O vacancy near the o-Hf0.5Zr0.5O2(100)/a-Al2O3 interface, 5.1 Å into the amorphous Al2O3 from interface 1, at a site bonded to 3 Al; HSE (remark: one site in one model; a metastable level; a nearby site is lower; a lower state of another sort isn't counted; a lower structure may be missing; this method missed its lab check; includes rebonding); unrelaxed +1 → +2 transition level above the valence band of orthorhombic Hf0.5Zr0.5O2 3.01 eV; E_relax after vertical transition (+1 → +2) 1.59 eV; mass-weighted displacement ΔQ between charge states +2 and +1 9.3 amu^½ Å